Simulation summary

At the DFT (r2SCAN) level, CaRuSb2Te6 (P2/m) shows an atomic volume of 32.0 Å³/atom.
At the DFT (r2SCAN) level, Ti2Zn3Si (C2/c) shows a formation energy from the elements of -0.37 eV/atom.